Calculated properties

## YbFCl [P4/nmm, no. 129], at 3 GPa
SCAN results
volume per atom: 14.9 Å³ per atom